Calculated properties

Task: estimate the r2SCAN+rVV10 result for RbBr₆Cl (#1).
Answer: average Rb Bader charge 0.87 e, average Br Bader charge -0.08 e and average Cl Bader charge -0.37 e